Computed values

r2SCAN+rVV10 predicts that lanthanum and germanium co-doped monoclinic Hf0.5Zr0.5O2 (P21/c) on 6.25% and 3.12% of cation sites respectively, with 1.56% of O sites vacant for charge compensation (no applied stress, one SQS realization with cell contents Zr15Hf14La2GeO63) has a Born effective charge Z* of La (average) of 4.31 e, a Born effective charge Z* of Hf (average) of 5.17 e, a Born effective charge Z* of Zr (average) of 5.23 e, a Born effective charge Z* of Ge (average) of 4.44 e and a Born effective charge Z* of O (average) of -2.60 e.
HSE06 hybrid DFT predicts that a Mn interstitial defect (Mn_i) in 4H-SiC has a d_min(Mn–C), q = +2 of 1.99 Å, a d_min(Mn–Si), q = +1 of 2.10 Å, a d_min(Mn–C), q = 0 of 1.93 Å and a d_min(Mn–C), q = -1 of 1.88 Å.
scalar-relativistic PBE0 predicts that an isolated neutral Y–Cs atom pair (lowest potential curve found, separated-atom asymptote set to zero) (remark: not checked against measurements) has an interaction energy ΔE_int at 0.35 Å of 8303.1 eV, an interaction energy ΔE_int at 0.4 Å of 5691.5 eV, an interaction energy ΔE_int at 0.45 Å of 4079.4 eV, an interaction energy ΔE_int at 0.5 Å of 3034.4 eV, an interaction energy ΔE_int at 0.6 Å of 1759.9 eV and an interaction energy ΔE_int at 0.7 Å of 1036.2 eV.
RPBE on r2SCAN+rVV10 geometries predicts that one Ru atom on free-standing graphene with a hexavacancy (one ring removed) (remark: the same calculation in r2SCAN+rVV10 missed its lab check) has a binding energy at the most stable site, relative to the free atom (positive = bound) of 7.46 eV and an energy at the most stable site relative to an adatom on the pristine sheet of -6.54 eV.
PBEsol on r2SCAN geometries predicts that Co substituting for Si (Co_Si) in Si3 Ti5 in P63/mcm, No. 193 (remark: not checked against measurements) has a solution energy of Co relative to bulk Co and bulk Si of 2.04 eV.
ωB97M-V/C-PCM//B3LYP-D4 gives the transformation of Nb(O)(OH)2(NHNb(O)(OH)2) into Nb(O)(OH)2(NH2) and Nb(O)F(OH)2 by reaction with HF under aqueous conditions (solutes in molecular (undissociated) form, 1 M in pure water, implicit solvation only) (remark: checked against only a few measurements) a free energy of reaction ΔGr (T = 25 °C) of -81.8 kJ/mol.
scalar-relativistic PBE0 predicts that an isolated pair of neutral Tc and Ag atoms (lowest electronic state found, classical scattering by the repulsive part of the potential, by centre-of-mass energy) (remark: not checked against measurements) has a momentum-transfer cross section at 100 eV of 4.84 Å², a momentum-transfer cross section at 300 eV of 3.11 Å², a momentum-transfer cross section at 1000 eV of 1.81 Å² and a momentum-transfer cross section at 3000 eV of 0.993 Å².
optB88-vdW//rev-vdW-DF2 gives a layer of atomically adsorbed iodine on the (131) face of C54 TiSi2 terminated by Si and Ti (indexed with a < b < c) (in-plane cell area 1.11 nm²) (remark: not checked against measurements) an E_form per adsorbate (mean, 6.3 nm⁻², I2(g) reference) of -1.72 eV, an E_form per adsorbate (mean, 7.2 nm⁻², I2(g) reference) of -1.53 eV and an E_form per adsorbate (mean, 8.1 nm⁻², I2(g) reference) of -1.36 eV.
r2SCAN+rVV10 gives t-ZrO2:La (P42/nmc) with 6.25% La on the cation sublattice and 1.56% charge-compensating V_O on the O sublattice (-3% biaxial strain relative to the polar phase's (001) plane, lowest-energy orientation for this phase, one Zr30La2O63 SQS cell) a volume per cation of 33.50 Å^3 and an average in-plane normal stress, (σ1 + σ2)/2, tension positive of -8.9 GPa.
ωB97M-V//ωB97X-D3(BJ) predicts that SbOF → SbF + O (gas phase) (remark: not checked against measurements) has a bond dissociation energy at 0 K of 4.59 eV.
HSE06 hybrid DFT gives the vacancy–Al complex (V_O–Al_Zn) in Ga1 In1 O4 Zn1 in P2/m, No. 10 (no cation disorder, O site with first shell of 3 In + 1 Zn at mean distance 2.12 Å, net spin moment 0 μB in charge state +3 and 1 μB in charge state +2) (remark: one charge is never the lowest (negative U); the pair isn't bound at some charges) a generalized coordinate change ΔQ, charge states +3/+2 of 3.52 amu^½ Å and a max. atomic displacement, +3/+2 of 0.17 Å.
RPBE on r2SCAN geometries predicts that S on Au's site at the top of the slip by 1/6[11-2] on (111) in Au in Fm-3m (remark: not checked against measurements; a lower structure may be missing) has a segregation energy at the site closest to the fault plane (negative = bound) of -0.117 eV.
r2SCAN+rVV10 with spin–orbit coupling predicts that substrate-free 1L-InSe with one adsorbed Y atom (remark: such values missed their lab check) has an E(+1/+2) - E_VBM of -0.09 eV, an E_CBM - E(+1/+2) of 2.14 eV and an ε(+2/+1) − E_vac of -6.33 eV.
HSE06 hybrid DFT gives freestanding 1T-SnSe2 monolayer with one Cl adatom (remark: such values missed their lab check) an E(−1/+1) - E_VBM of 1.05 eV, an E_CBM - E(−1/+1) of 0.47 eV and an ε(+1/-1) − E_vac of -5.53 eV.
PBE0-D3(BJ)/SMD//B3LYP-D4 gives the aqueous cleavage of the Si-O bond of Si(OSiH3)(OH)2-OSiH3 (a cluster model of SiO2) by H2O2 (keeping its O-O bond) (3 further explicit waters, etchant at 1 mol/L, associative path) (remark: this method missed its lab check) a Gibbs energy ΔG of the post-reactive complex relative to the reactants at infinite separation (25 °C) of 46.8 kJ/mol.
transition-state theory on r2SCAN+rVV10 (no better than guessing on published processes) gives the initial uptake of Mo(CO)6 after the inhibitor butylphosphonic acid (100 Pa; a layer with a one-molecule gap in each cell wherever it stays) on pair of bare Mo(110) and, as its reference, amorphous SiO2 with 4.1 OH/nm² (partial pressure of the precursor: 10 Pa) (remark: this method missed its lab check on sticking probabilities; first steps on ideal surfaces, not a film's selectivity; one patch of a glass that a learned potential made; the slab has a lower form; this approach missed its lab check on selectivity; uptake on Mo(110) may be too low; uptake on SiO2 may be too high) a log10 of the relative uptake rate on Mo(110) versus SiO2 at 150 °C of -57.6, a log10 of the relative uptake rate on Mo(110) versus SiO2 at 250 °C of -47.2 and a log10 of the relative uptake rate on Mo(110) versus SiO2 at 350 °C of -40.2.